Simulation summary

- ordered InSe$_{0.5}$S$_{0.5}$, two-dimensional (2D) nanosheet, +4.8% uniaxial strain along a shortest lattice vector, other dimensions held: PBE+D3 (remark: doubtful) ionization potential (IP) 6.0 eV
- NbW$_2$S$_5$Se, two-dimensional (2D) nanosheet, -1.5% uniaxial strain along a shortest lattice vector: DFT-PBE lattice parameter along the a axis 3.224 Å, unit-cell edge length b 17.08 Å, mean nearest-neighbour (NN) spacing 2.436 Å, thickness between the outermost atoms 3.307 Å, min. S–1NN distance 2.413 Å, maximum distance from S to its first-shell neighbors 2.488 Å
- Sr2TiSnO6 in I4/m, -0.8% uniaxial strain along [001]: DFT-PBEsol strain energy E$_s$ 0.686 meV per atom, σ (uniaxial, tension positive) -2.082 GPa
- Zr$_3$Fe$_4$Sb$_2$ in P$\bar{6}$2m, +4.5% uniaxial strain along [11-20], other dimensions held: DFT-PBEsol mean nearest-neighbour (NN) spacing 2.494 Å, maximum distance from Fe to its first-shell neighbors 2.944 Å
- Ga$_3$ScAl$_2$N$_6$ in P31m: PET-OMat-S (machine-learned potential) (remark: without LO-TO splitting) highest optical phonon frequency at Γ 711 cm-1
- Cu$_2$ZnSnO$_4$ in P$\bar{3}$m1, at 2 GPa: DFT (LDA) relative change in volume ΔV/V$_0$ -1.665 %
- NaYbS$_2$ in R$\bar{3}$m, +1% uniaxial strain along [0001]: SevenNet-0+D3(BJ) (machine-learned potential) strain energy E$_s$ 0.040 meV per atom, σ (uniaxial, tension positive) 0.059 GPa
- ordered Hf$_{0.5}$Zr$_{0.5}$O$_2$ in Pmmn: DFT-PBE (remark: doubtful) reciprocal of the direction-averaged inverse hole effective mass 1.183 m0
- HfN in P63/mmc: DFT (LDA) electronic DOS in a window of about ±0.2 eV centered on the Fermi energy 0.248 states/eV per atom
- YAgTe$_2$ in P$\bar{4}$2$_1$m, +2% uniaxial strain along [110], other dimensions held: MACE-MPA-0 (machine-learned potential) strain energy E$_s$ 2.701 meV per atom, σ (uniaxial, tension positive) 1.398 GPa
- Sb$_2$SeTe$_2$, two-dimensional (2D) nanosheet, +1.5% biaxial strain in its plane: DFT (r2SCAN) (remark: doubtful) electron affinity χ 4.8 eV
- hcp Ag in P6$_3$/mmc: DFT-PBE electronic DOS in a window of about ±0.2 eV centered on the Fermi energy 0.283 states/eV per atom, avg. Fermi velocity v$_F$ 13.52 10⁵ m/s